Calculated properties

With r2SCAN meta-GGA, we obtain for In at the Cr position in Cr3Si (trichromium silicide) in Pm-3n (on 1 of 24 sublattice sites) an a-axis lattice constant of 4.523 Å, an average of the 14 shortest interatomic distances from the doping site of 2.695 Å and a relative change in mean atomic volume of 2.926 %.
With DFT (PBEsol), we obtain for Hf4CuGaC2 in P-6m2 a DOS near EF (about ±0.4 eV) of 0.496 states/eV per atom.
With DFT (PBEsol), we obtain for the (101) surface plane of AgAlSe2 (silver aluminium selenide) in P42/m (8.6-Å-thick slab) an electron affinity of 3.67 eV.
With r2SCAN meta-GGA, we obtain for a Ti8Ta6Al(0001) slab in R-3 (11.2-Å-thick slab) a mean nearest-neighbour distance of 2.673 Å, a geometric slab thickness excluding atomic radii of 9.787 Å and a min. internuclear distance of 2.618 Å.
With r2SCAN meta-GGA, we obtain for an ordered W0.75Mo0.25(100) slab in P4/nmm (9.4-Å-thick slab) a DOS near EF (about ±0.2 eV) of 1.015 states/eV per atom.
Calculations on a V4GaGeC2(11-20) slab in P-6m2 (5.9-Å-thick slab) with HSE12 yield a vacuum work function of 4.05 eV.
Calculations on a Sc4Cu2ZnAl(11-20) slab in R-3m (4.6-Å-thick slab) with r2SCAN meta-GGA yield a mean nearest-neighbour distance of 2.637 Å, a geometric slab thickness excluding atomic radii of 2.452 Å and a min. internuclear distance of 2.570 Å.
Calculations on a neutral Pt-on-Ni antisite defect in Pt3NiCuAl3 in R3 (32-site supercell) with HISS yield a DOS near EF (about ±0.4 eV) of 0.316 states/eV per atom.
With DFT (PBEsol), we obtain for the (010) surface of Cd2HgS2Se in Imm2 (6.3 Å film) an E_vac − E_VBM of 5.55 eV.
With r²SCAN+rVV10, we obtain for a two-dimensional structure of GeSeTe in P21/m (1-layer slab) a formation energy of 0.03 eV/atom.
Calculations on Sc at the W position (site 3 of 3) in ordered W0.75Mo0.25S0.5Te1.5 in Pmm2 (on 1 of 6 sublattice sites) with HSE06 hybrid DFT yield a computed energy separation between the highest filled and lowest empty states of 0.000 eV.
Calculations on the (100) surface of InAlS2 in C2 (20.0 Å film) with HSE06 hybrid DFT yield a computed band gap of 1.63 eV.
With HSEsol, we obtain for a Na2PtS2(010) slab in Immm (9.9-Å-thick slab) an electron affinity of 4.59 eV.
Calculations on Sc4Sn2S7N in Immm (large pair separation) with PET-MAD-S 1.6 (machine-learned potential) yield an energy change ΔE on forming the pair from isolated defects of 0.201 eV.
Calculations on Zn2PCl in I-42d with r2SCAN meta-GGA yield an incompressibility of 50 GPa.
Calculations on In at the Pb position in PbB4O7 (lead tetraborate) in Pmn21 (on 1 of 4 sublattice sites) with PET-OMat-S (machine-learned potential) yield a substitution energy E_sub of 1.21 eV.